According to PBEsol+D3(BJ), a 2D form of antimony tritelluride (Sb2Te3) (R-3m, no. 166) (1L) has an electron affinity of 4.23 eV.
At the LDA level, a neutral C_i center in B2 IrGa (supercell of 32 atoms, under iridium-rich conditions) (remark: doubtful: it includes the strain energy of another functional's geometry) shows a defect formation energy of 4.24 eV.
At the HSE06@PBE level, the cesium lead oxide Cs2PbO3 (Cmc21, no. 36) shows a calculated widest gap near the Fermi level of 2.954 eV and a calculated gap between filled and empty levels of 2.954 eV.
At the HSE06 level, a neutral V_Bi center in a sheet of lanthanum bismuth iodide LaBiI6 (32-atom host supercell) shows an electron affinity of 5.24 eV.
According to TPSS, zirconium(IV) chloride (ZrCl4) (P2/c, no. 13) (remark: doubtful) has a hole mass (harmonic mean over directions) of 1.903 m_e.
At the PW91 level, the (100) surface of In2BAs3 (Imm2) (3.9 Å film) shows an ionization potential of 4.97 eV.
According to r2SCAN+D3(BJ)-ATM, Ta6S6AsSe5 (Cm, no. 8) (two dopants in close proximity) has a density of states within about 0.4 eV of the Fermi level of 0.602 states/eV per atom and an interaction energy of the pair (negative for attraction) of -0.365 eV.
At the LDA level, an Ag_Zn center in ordered Cd0.5Zn0.5Se0.5Te0.5 (R3m, no. 160) (1 out of 7) shows a substitution energy of 0.92 eV.
At the PET-OMat-S (machine-learned potential) level, a neutral V_Hf center in hafnium cobalt germanide Hf4Co7Ge6 (Im-3m, no. 229) (34-atom simulation cell, with respect to the elemental phases) shows a defect formation energy of 2.86 eV.
According to SevenNet-l3i5 (machine-learned potential), a (100)-oriented surface of indium monobismuthide (InBi) (P4/nmm, no. 129) (thickness t = 7.4 Å) has a surface energy of 0.34 J/m².
At the PET-MAD-S 1.6 (machine-learned potential) level, the (110) surface of Zr2CN (P4/mmm) (11.5 Å film) shows a surface energy of 1.61 J/m².
According to rev-vdW-DF2, a 2D form of manganese nickel chloride MnNi2Cl6 (C2/m, no. 12) (2 ML) has a cleavage energy of 0.24 J/m².
At the PBEsol level, a Ba2PCl(11-20) slab (R-3m, no. 166) (thickness t = 11.4 Å) shows an ionization potential of 3.00 eV.
At the PBE level, an ordered Ga0.5Al0.5P0.75As0.25(010) slab (Cm, no. 8) (thickness t = 7.9 Å) shows a surface energy of 0.76 J/m².
According to LDA, an As_P center in molybdenum monophosphide (MoP) (P3m1, no. 156) (1 out of 18) has a density of states within about 0.4 eV of the Fermi level of 0.382 states/eV per atom.
According to LDA, a 2D form of hafnium zirconium selenide HfZr2Se6 (P-31m, no. 162) (1L) has a cleavage energy of 0.27 J/m².